DFT results

With r2SCAN-D4/SMD//B3LYP-D4, we obtain for the aqueous cleavage of the Si-O bond of SiF-O at a corner of the cage Si4O6, whose other corners bear H (a cluster model of SiO2) by water (associative mechanism, in pure water, 3 extra water molecules treated explicitly) (remark: this method missed its lab check) an effective activation Gibbs energy at 25 °C (maximum rise above the lowest preceding minimum, reactants included) of 28.6 kJ mol⁻¹ and a log10 of the pseudo-first-order Eyring rate constant per bond in s⁻¹ at 25 °C in pure water of 7.8.
With RPBE//rev-vdW-DF2, we obtain for Cu(CF3C(O)CC(CF3)O)(cod) adsorbed on Cu(111) (cod: 1,5-cyclooctadiene) (remark: the same calculation in rev-vdW-DF2 missed its lab check; some starts fell apart, so it may be short-lived) a reaction energy of formation from solid copper and the gases CH4, H2O, HF and H2 of 22.79 eV.
Calculations on Ca3Ag2Al7 [R-3m] (r2SCAN structure) with LAK + Boltzmann transport with a constant mean free path (remark: the same calculation in r2SCAN missed its lab check; the mean Hall coefficient's sign depends on the scattering that is assumed) yield an ordinary low-field Hall coefficient R_H for B ∥ a at 295 K (negative for electrons) of -1.85 ×10⁻¹⁰ m³/C, a normal Hall coefficient at 295 K in a weak magnetic field parallel to c (negative for n-type conduction) of 1.76 ×10⁻¹⁰ m³/C and an orientationally averaged weak-field ordinary Hall coefficient at 295 K of -0.643 ×10⁻¹⁰ m³/C.
Calculations on t-phase ZrO2 (P42/nmc) with 12.5% Lu (cation-site basis) and 3.12% compensating O vacancies (O-site basis) (zero stress, one Zr28Lu4O62 special quasirandom structure (SQS)) with r²SCAN (remark: not checked against measurements) yield a ⟨ε_∞⟩ of 4.94.
With RPBE//rev-vdW-DF2, we obtain for the reaction Ni(tmeda)Cl2* + Al(C2H5)3* → Ni(tmeda)Cl* + Al(C2H5)3Cl* on Al/Ni-terminated NiAl(110) (tmeda: tetramethylethylenediamine) (remark: this method puts whole depositions too far uphill) a reaction energy with each species adsorbed separately of -0.69 eV.
With ωB97M-V//ωB97X-D3(BJ), we obtain for the reactant-side complex in the vapor-phase reaction between Si(OCH3)3(CH2CH2CH3) and Si(OH)(CH3)(OSiH3)2 (product Si(CH3)(OSiH3)2(OSi(OCH3)2(CH2CH2CH3)), byproduct CH3OH) (singlet; second reactant: a molecular model of a silanol beside a methyl; surface modeled: a low-k organosilicate) (remark: not checked against measurements) an enthalpy minus the summed enthalpies of the isolated reactants, all at 298 K of -49.5 kJ mol⁻¹.
Calculations on MoCl5 on the bare (111) surface of bixbyite Y2O3 (adsorbed without dissociation, 0.52/nm²) with r2SCAN+rVV10 (remark: at best metastable, as a reacted form is lower in r2SCAN+rVV10) yield a surface deformation energy of 2.10 eV, an adsorbate strain energy (distortion/interaction analysis) of 1.92 eV, an interaction energy between the deformed adsorbate and the deformed surface of -8.31 eV, a nonlocal vdW term of the adsorption energy of -0.55 eV, a ZPE change on adsorption of 0.02 eV and a top harmonic vibrational wavenumber of the adsorbate of 736 cm⁻¹.
Calculations on a Zn atom (bonded to 5 O at 1.94 to 2.24 Å) in amorphous form of InGaZnO4 (quenched sample no. 6, free of defects) with HSE06 on r2SCAN geometries (remark: such values missed their lab check; a learned potential made the glass) yield a ⁶⁷Zn quadrupolar coupling constant C_Q of -20.4 MHz.
Calculations on the transition state of the gas-phase reaction Ti(N(CH3)2)4 + SiH(NH2)3 → TiH(N(CH3)2)3 + Si(NH2)3(N(CH3)2) (singlet path; second reactant: a molecular model of a hydride on nitride; surface modeled: silicon nitride) with ωB97X-D3(BJ) yield a length of the breaking Ti–N bond of 2.01 angstrom, a breaking-bond Ti-N MBO of 0.71, a length of the breaking Si–H bond of 1.51 angstrom, a breaking-bond Si-H MBO of 0.75, an interatomic distance R(Ti-H) of the incipient bond of 2.09 angstrom and a Mayer bond order of the incipient Ti···H bond of 0.17.
With scalar-relativistic CCSD(T), we obtain for an isolated neutral Ru–Pt atom pair (lowest-lying state found, classical elastic scattering, repulsive part of the interaction, vs. relative kinetic energy) (remark: not checked against measurements) a σ_MT(E = 100 eV) of 4.98 Å².
Calculations on the gas-phase dissociation TiMeCl3 → TiMeCl2 + Cl with ωB97M-V//ωB97X-D3(BJ) (remark: not checked against measurements) yield a BDE at 0 K of 4.03 eV.
Calculations on an As• defect bonded to one each of Al, Ga and In near the Al2O3/In0.5Ga0.5As(001) (As-terminated) interface (0.8 Å into the In0.5Ga0.5As from interface 2, the lower As-terminated (001) face of In0.5Ga0.5As against Al2O3, Fermi level at the VBM of In0.5Ga0.5As, against H2 molecules) with r²SCAN (remark: one site in one model; the carrier is trapped on other atoms nearby; not checked against measurements) yield an E_f from the H-passivated site, q = 0 of 0.37 eV.
With harmonic transition-state theory on RPBE//rev-vdW-DF2, we obtain for the elementary step MoO2Br* → MoOBr* + O* on β-Mo2N(001) (Mo/N termination) a log10(k_1/s⁻¹), forward step, T = 200 °C of 2.5, a log10(k_1/s⁻¹), forward step, T = 300 °C of 4.3, a log10(k_1/s⁻¹), forward step, T = 400 °C of 5.6 and a lg(k_rev/s⁻¹) at 300 °C, site-normalised, unit coverages of 7.7.
With HSE, we obtain for Pca21-phase ZrO2 doped with 3.12% La and 3.12% Ga (cation-site basis) and containing 1.56% compensating O vacancies (O-site basis) (fully relaxed, one Zr30LaGaO63 special quasirandom structure (SQS), single-domain, x_1 along the long axis and x_3 along P, with P referenced to fluorite) (remark: not checked against measurements) a stiffness coefficient C11 of 333 GPa, a stiffness coefficient C22 of 358 GPa, a stiffness coefficient C33 of 361 GPa, a stiffness coefficient C23 of 115 GPa, a stiffness coefficient C13 of 95 GPa and a stiffness coefficient C12 of 124 GPa.
Calculations on polar orthorhombic (Pca21) ZrO2 ((111) film at +3% biaxial strain, uniform polarization reversal through the tetragonal structure) with r2SCAN+rVV10 (remark: this method missed its lab check; the tetragonal structure is no minimum here, so the path may pass by others; real films switch at far lower fields) yield a forward-switching intrinsic E_c, from the steepest gradient of the energy–polarization path of 4.8 MV/cm and an intrinsic coercive field from the maximum slope of the switching path, backward of 4.8 MV/cm.
Calculations on H2O on clean C54-TiSi2(001) (adsorbed without dissociation, 0.64/nm²) with rev-vdW-DF2 (remark: not checked against measurements; the thin slab distorts; the surface is metastable, as it has a lower form) yield an E_slab+ads − E_slab − E_ads,free of -0.93 eV.
With DD-RSH-CAM, we obtain for a zinc substitutional on aluminum in ordered In0.125Al0.875N [Cm] (atomically ordered alloy, substitution at the 4b Wyckoff site, 4 neighbouring N atoms, average site–N distance 1.90 Å) a Zn–N nearest-neighbour bond length for charge +1 of 1.98 angstrom, a Zn off-site displacement, q = +1 of 0.17 angstrom, a Zn–N nearest-neighbour bond length for charge 0 of 1.99 angstrom, a Zn off-site displacement, q = 0 of 0.16 angstrom, a Zn–N nearest-neighbour bond length for charge -1 of 2.03 angstrom and a Zn off-site displacement, q = -1 of 0.01 angstrom.
With RPBE//rev-vdW-DF2, we obtain for the surface reaction CH3OH(ads) + O(ads) → CH3O(ads) + OH(ads) on Mo(110) (remark: a lower minimum lies just before the saddle) an E_a relative to separately adsorbed reactants of 0.40 eV.
With r2SCAN+rVV10, we obtain for a 3-atom Cu cluster on Si(100)-(2×1), with one H on each dimer atom (lowest form found, unreacted with the surface) (remark: this method missed its lab check; an atom lies within the surface; includes the cost of raising sunken adatoms to the surface; rests on an intact structure that is metastable against reacting with the surface; the flat form isn't level) an energy gain per atom on clustering of isolated adatoms (positive if clustering is favorable) of 0.41 eV and an energy required to detach a single atom from the cluster onto the bare surface as an isolated adatom of 0.62 eV.
Calculations on a Zn atom (with a share of the trapped electrons; neighbours O at 2.07, 2.07 and 2.15 Å; nearest metal Ga at 2.39 Å; 3.21 Å from the defect) at an O vacancy holding one H (charge -1; as H on metal; the missing O was bonded to 2 Ga and 2 Zn; nearest metals Ga at 1.8 Å, Zn at 2.6 Å, Zn at 2.8 Å, Zn at 3.3 Å and Zn at 3.4 Å) in amorphous Ga-Zn oxide (Ga:Zn = 1:2) with HSE06 on r2SCAN geometries (remark: such values missed their lab check; a learned potential made the glass; metals trap two of the electrons, and in HSE06 such forms are almost never as stable as charge +1; includes a lasting rearrangement of the glass) yield a ⁶⁷Zn quadrupolar coupling constant C_Q of -26.0 MHz and a quadrupolar asymmetry of 0.46.
Calculations on a Cl atom (bonded to Si) of intact adsorbed SiH2Cl2 on Ru(0001), with a quarter layer of O in hcp hollows (2×2) (coverage 0.99 per nm²) with r2SCAN on r2SCAN+rVV10 geometries (remark: at best metastable, as a reacted form is lower) yield a Bader charge on Cl in the ground state of -0.75 e.
Calculations on the etch step (*NH)2(*O)SiF + CH3F(g) → (*NH)(*O)SiF2 + *NH(CH3) (CH3F breaking the Si-N back bond; NH in place of two of the site's O neighbours) on hydroxylated low-cristobalite SiO2(101) with 4.9 non-geminal silanols per nm² (surface unit cell of 1.63 nm²) with ωB97M-V//r2SCAN+rVV10 with a CCSD(T) cluster correction (remark: r2SCAN+rVV10 missed its lab check on barriers; a lower path may exist) yield an activation barrier relative to the adsorbed state of 3.27 eV, an energy of the transition state relative to the isolated reactants of 2.79 eV and an E_a,reverse relative to an intermediate of 2.94 eV.
With DD-PBE0 on HSE06 geometries, we obtain for an aluminum vacancy in aluminium nitride (charge -1, spin 1, about Cs symmetry, nucleus: Al with 4 N at 1.87 to 1.93 Å, 1.87 Å from the atom with the most spin, mean of 2 alike) (remark: the isotropic part lacks core polarization) an isotropic component of the aluminum-27 hyperfine interaction of -13.7 MHz and an axial part b of the aluminum-27 hyperfine interaction (A∥ = A_iso + 2b) of 0.47 MHz.
With harmonic transition-state theory on rev-vdW-DF2, we obtain for the reaction Ni(EtCp)2* → Ni(EtCp)* + (EtCp)* on Si-terminated NiSi2(111) (remark: this method missed its lab check on barriers; the path may rise further; only an estimate, as no saddle converged) a log10(k_1/s⁻¹), forward step, T = 200 °C of 5.4, a log10(k_1/s⁻¹), forward step, T = 300 °C of 6.8, a log10(k_1/s⁻¹), forward step, T = 400 °C of 7.8, a lg(k_rev/s⁻¹) at 300 °C, site-normalised, unit coverages of -10.1 and a log10 of the fraction of gas-phase collisions with the surface that lead to reaction at 300 °C of -0.5.